Al2BiP (I-42d), tin replacing phosphorus (Sn_P) by the study of a defect (r2SCAN+rVV10, against HSE06's band edges) => E_form (mid-gap Fermi level, growth conditions favoring the defect) 1.11 eV